Compound & Case & Method & Remark & Oxygen-17 quadrupolar coupling C_Q [MHz] & Quadrupolar asymmetry parameter η_Q \\
\hline
amorphous InGaZnO4 & O atom (neighbours Ga at 1.81 Å (which has 4 O), Ga at 1.81 Å (4 O), In at 2.46 Å (5 O); 2.62 Å from the defect) at interstitial H (charge -1; as H on metal; nearest metals In at 1.9 Å, In at 2.0 Å, Ga at 3.2 Å, Ga at 3.3 Å and Ga at 3.4 Å) & LAK on r2SCAN geometries & such values missed their lab check; a learned potential made the glass; usually not the lowest form at this charge; includes a lasting rearrangement of the glass & 4.70 & 0.10 \\